Simulation summary

r²SCAN+rVV10 and r²SCAN gives Sb16Se21S3 (P-1) a hole polaron effective mass of 1.7 m_e.
r²SCAN+rVV10 gives the interface between Au (001) and MoN-terminated δ-MoN-type MoN (11−20) a Young's contact angle of 26 °.
r²SCAN+U gives CuNiO7P2 (C2) a square root of the per-axis mean-square displacement (MSD) of Cu at 0 K of 0.048 Å, a square root of the per-axis mean-square displacement (MSD) of Ni at 0 K of 0.043 Å, a square root of the per-axis mean-square displacement (MSD) of P at 0 K of 0.039 Å and a square root of the per-axis mean-square displacement (MSD) of O at 0 K of 0.058 Å.
hybrid DFT (HSE06) predicts that Br8Cu2LiRb3 (P-3m1) has a calculated bandgap of 0.9 eV.
r²SCAN+U predicts that IrNiO4 (Cmmm) has an EFG asymmetry (Ni) of 0.48, an electric field gradient Vzz at Ir of 28.8 ×10²¹ V/m² and an EFG asymmetry (Ir) of 0.96.
r²SCAN+SOC gives CaCoCrP2 (I-4m2) a μ_orb of Co (spins ∥ c) of 0.028 μ_B and an orbital contribution to the Co magnetic moment with spins oriented along the a axis of 0.024 μ_B.
HSE06+SOC predicts that BaBi2Se4 (Cmcm) has an intrinsic Seebeck coefficient along the c axis at room temperature of -172 uV/K.
DFT (r2SCAN) gives CdHgOSe (Pca21) an electric field gradient Vzz at Hg of -21.4 ×10²¹ V/m², an EFG asymmetry (Hg) of 0.17, a magnitude of e²qQ/h at the Hg site of 200 MHz and a highest nuclear quadrupole resonance frequency of mercury of 101 MHz.
r²SCAN+rVV10 gives AgBa2P3 (Fmmm) an EFG asymmetry (Ag) of 0.79.
DFT (r2SCAN) predicts that BaRuO4F (P-1) has a fluorine 2p occupation number per atom of 5.8 and a normalized first moment of the occupied F 2p projected density of states about the VBM of -3.16 eV.
r²SCAN+rVV10 gives BrGdHN (P63mc) a Gd c-axis RMS displacement at 298 K of 0.112 Å, an rms displacement of Gd perpendicular to c at 298 K of 0.074 Å, a N c-axis RMS displacement at 298 K of 0.101 Å, an rms displacement of N perpendicular to c at 298 K of 0.088 Å, a H c-axis RMS displacement at 298 K of 0.120 Å and an rms displacement of H perpendicular to c at 298 K of 0.198 Å.
DFT (r2SCAN) gives Cu3Ni2Pt2 (C2/m) an EFG asymmetry (Ni) of 0.39, an electric field gradient Vzz at Pt of 4.34 ×10²¹ V/m² and an EFG asymmetry (Pt) of 0.80.
r²SCAN+SOC predicts that free holes in As2SeTe2 (R-3m) (remark: The undoped crystal's own electrons and holes change the coefficient by 10 μV/K or more up to 10¹⁸ per cm³ at 600 K and up to 10¹⁹ at 900 K, and the second set's often at heavier doping and lower temperature too. Those values, of which some even have their sign reversed, hang on the gap, and on giving electrons and holes the same relaxation time. r2SCAN usually makes a gap too narrow. HSE06 gives these bands a gap of 0.61 eV) has a maximum S²σ/τ at 900 K of 110 ×10¹⁰ W/(m K² s).
r²SCAN with hybrid band edges gives GaN with an a-Ti0.9Nb0.1O2.05 overlayer (remark: a learned potential made the glass; this method missed its lab check) a valence band offset (barrier for holes) of 1.136 eV.
DFT (r2SCAN) predicts that K4RhIr3Se8 (R-3m) has an electric field gradient Vzz at Ir of 8.67 ×10²¹ V/m², an EFG asymmetry (Ir) of 0.19, a magnitude of e²qQ/h at the Ir site of 171 MHz and a highest nuclear quadrupole resonance frequency of iridium of 86.1 MHz.
r²SCAN+rVV10 gives AuBa4I2Sb (P2/m) a minimum barium–gold bond distance d_min of 3.31 Å, a minimum barium–antimony bond distance d_min of 3.39 Å and a minimum barium–iodine bond distance d_min of 3.63 Å.
DFT (r2SCAN) predicts that Au-197 Moessbauer spectrometry of AgAu2Bi (P4/mmm) has a Mössbauer quadrupole splitting of gold of -1.09 mm/s, an electric field gradient Vzz at Au of -10.3 ×10²¹ V/m² and an EFG asymmetry (Au) of 0.00.
r²SCAN with HSE06 band edges predicts that Mg_Tm in BClO7Tm4 (P21/c) (lattice site 4e (0.32, 0.61, 0.78), growth environment where the defect forms most readily) (remark: further charges may be stable) has a formation energy with the Fermi level at midgap of 0.19 eV.
r²SCAN+rVV10 predicts that OsBrCl3 (P21/c) has an electric field gradient Vzz at Os of -6.19 ×10²¹ V/m², an EFG asymmetry (Os) of 0.86, a magnitude of e²qQ/h at the Os site of 129 MHz and a highest nuclear quadrupole resonance frequency of osmium of 72.0 MHz.
DFT (r2SCAN) predicts that CCa3Ir2 (C2/c) has a VLT (10 nm film) of 40 %.
r²SCAN+rVV10 gives amorphous Sb25Se75 an average Sb Born effective charge Z* of 2.73 e and an average Se Born effective charge Z* of -0.91 e.
r²SCAN shifted to the HSE06 gap predicts that NaO4RbTc (I-4) has an E_onset (direct absorption, α = 10/μm) of 5.36 eV.
hybrid DFT (HSE06) predicts that Sb on Ge's site in stannite Cu2ZnGeS4 (I-42m) has a (0/+) defect level above the top of the valence band of 0.80 eV, a (0/+) defect level below the bottom of the conduction band of 0.84 eV, a (−/0) defect level above the top of the valence band of 1.25 eV and a (−/0) defect level below the bottom of the conduction band of 0.39 eV.
DFT (r2SCAN) predicts that NbVZn4 (F-43m) has a T_Curie of 185 K, a mean-field ordering temperature of 213 K, a Curie-Weiss temperature θCW of 213 K and a width of the magnon spectrum of 114 meV.